Simulation summary

SrHgSn (space group P63mc), (11-20) surface, 4.9 Å thick layer by HSE06 hybrid DFT -> calculated band gap 0.36 eV
Hf2Ta5MoC6 (space group P1) by HSE06 hybrid DFT -> mean density of states in a window of roughly ±0.4 eV centred on EF 0.197 states/eV per atom